Calculated properties

Calculations on chalcopyrite CuGaSe$_2$ with PBE0 yield a calculated smallest valence-to-conduction band gap at the same k-point of 1.970 eV. In experiments on CuGaSe2 (I-42d), the band gap is 1.63 eV.